Calculated properties

| Compound | Case | Theory | Remark | Optical effective mass along c (undoped host with as many electrons in rigid bands) [m_e] | Optical effective mass perpendicular to c (undoped host with as many electrons in rigid bands) [m_e] |
|---|---|---|---|---|---|
| ZnO (P63mc) with Si on 2.08% of the Zn sites (8.8×10²⁰ cm⁻³) | periodic array of neutral dopants, at the undoped r2SCAN lattice, no spin-orbit coupling | HSE06 on r²SCAN geometries | this method missed its lab check | 0.482 | 0.501 |